Calculated properties

Calculations on Tl3PaU3S8 (R-3m, rhombohedral) with r²SCAN+rVV10 yield an effective density of states in the valence band at 300 K of 1.7e+19 cm^-3, a VB1–VB2 splitting in the spin channel of the VBM of 0.05 eV and an E_VBM − E_VBM(opposite spin) of 2.06 eV.
Calculations on Fe2PdBr6Cl2 (P-3, trigonal) with r²SCAN+U+rVV10 yield an effective density of states in the valence band at 300 K of 2.6e+20 cm^-3, a VB1–VB2 splitting in the spin channel of the VBM of 0.00 eV and an E_VBM − E_VBM(opposite spin) of 0.48 eV.
With r²SCAN+U, we obtain for Rb2NaVOF5 (I4mm, tetragonal) an effective density of states in the valence band at 300 K of 1.2e+21 cm^-3, a VB1–VB2 splitting in the spin channel of the VBM of 2.18 eV and an E_VBM − E_VBM(opposite spin) of 2.36 eV.
With r2SCAN, we obtain for Yb2(C2O4)(HPO3)2·4H2O (P-1) an effective density of states in the valence band at 300 K of 2.5e+20 cm^-3, a VB1–VB2 splitting in the spin channel of the VBM of 0.02 eV and an E_VBM − E_VBM(opposite spin) of 0.16 eV.
Calculations on LaCeBr6 (P-6) with r²SCAN+U yield an effective density of states in the valence band at 300 K of 1.2e+21 cm^-3, a VB1–VB2 splitting in the spin channel of the VBM of 0.56 eV and an E_VBM − E_VBM(opposite spin) of 0.56 eV.
With r²SCAN+U, we obtain for BaNiCo2Cl8 (P-3, trigonal) an effective density of states in the valence band at 300 K of 6.7e+20 cm^-3, a VB1–VB2 splitting in the spin channel of the VBM of 0.00 eV and an E_VBM − E_VBM(opposite spin) of 0.17 eV.
With r²SCAN+U, we obtain for FeAm2SbO7 (Imma, orthorhombic) an effective density of states in the valence band at 300 K of 1.5e+20 cm^-3, a VB1–VB2 splitting in the spin channel of the VBM of 0.05 eV and an E_VBM − E_VBM(opposite spin) of 1.67 eV.
Calculations on Fr(O2)4 (Immm) with r2SCAN yield an effective density of states in the valence band at 300 K of 5.5e+20 cm^-3, a VB1–VB2 splitting in the spin channel of the VBM of 1.88 eV and an E_VBM − E_VBM(opposite spin) of 0.50 eV.